Computed values

When tetragonal Y$_{3}$ScMg$_{12}$ (P4/mmm, No. 123) is calculated with r2SCAN, the E$_{form}$ is -0.06 eV per atom. When tetragonal ordered CaMg$_{0.5}$Zn$_{3.5}$ (P-4m2, No. 115) is calculated with r2SCAN, the E$_{form}$ is -0.23 eV per atom. When tetragonal C$_{17}$H$_{12}$F$_{12}$N$_{12}$ (I-4, No. 82) is calculated with r²SCAN+rVV10, the E$_{form}$ is -0.47 eV per atom. We ran r2SCAN on tetragonal EuRhGeH (P4/nmm, No. 129) and found that its E$_{form}$ is -0.83 eV per atom. When monoclinic Rb$_{2}$PbSnCl$_{6}$ (P2$_{1}$/c, No. 14) is calculated with r²SCAN+rVV10, the E$_{form}$ is -1.72 eV per atom. When monoclinic NbPd$_{2}$Te$_{3}$ (P2$_{1}$/m, No. 11) is calculated with r²SCAN+rVV10, the E$_{form}$ is -0.47 eV per atom. We ran r2SCAN on tetragonal La$_{2}$Ni$_{4}$ZnAs$_{3}$ (P-4m2, No. 115) and found that its E$_{form}$ is -0.84 eV per atom. When CaNbIr (P4/nmm) is calculated with r2SCAN, the E$_{form}$ is -0.46 eV per atom. When NdFe4Al8 (I4/mmm, tetragonal) is calculated with r2SCAN, the E$_{form}$ is -0.35 eV per atom. When orthorhombic ordered Cs$_{0.5}$Rb$_{0.5}$C (Pnma, No. 62) is calculated with r2SCAN, the E$_{form}$ is 0.17 eV per atom. When tetragonal CrMn$_{3}$ (P-4m2, No. 115) is calculated with r2SCAN, the E$_{form}$ is 0.12 eV per atom. When Mg5In6Al (Immm) is calculated with r2SCAN, the E$_{form}$ is -0.08 eV per atom.